Simulation summary

LDA run on C54 titanium disilicide, 1.5 GPa finished: N(E) within ~0.2 eV of E_F = 0.358 states/eV per atom
PBEsol run on silicon carbide in P-6m2 finished: N(E) within ~0.2 eV of E_F = 0.283 states/eV per atom, average Fermi velocity = 10.85 10⁵ m/s, ΔE (vs. P3m1 phase) = 1234 meV atom⁻¹